First-principles data

## crystalline MoZrN2 on amorphous Al2O3 with 7 O/nm² between them
r²SCAN with HSE06 band edges results
remark: a learned potential made the glass; doubtful
p-type Schottky barrier: 2.909 eV

## B0.6Sc0.4O1.5 in contact with 4H-SiC
r²SCAN with hybrid band edges results
remark: a learned potential made the glass
valence band discontinuity (barrier for holes): 2.852 eV